At the MACE-MPA-0+D3(BJ) (machine-learned potential) level, Bi2OS2 (P4/nmm) (under biaxial strain of -3% in the (110) plane) (remark: without LO-TO splitting) shows a highest zone-center phonon frequency of 514 cm⁻¹.